Q: What does DFT (r2SCAN) give for CGe<sub>2</sub>Si<sub>7</sub> (space group #160)?
A: The energy of formation is 0.24 eV per atom.